DFT results

We ran r2SCAN on a VNi2Al(110) slab (space group P4/mmm, No. 123) (t_film = 3.7 Å) (remark: doubtful: the cells may be in different spin or electronic states, so their differences needn't come from the stated change) and found that its work function is 4.5 eV.
When K2NiTe2 (space group C2/m, No. 12) is calculated with r2SCAN, the elastic Debye temperature is 163.3 K.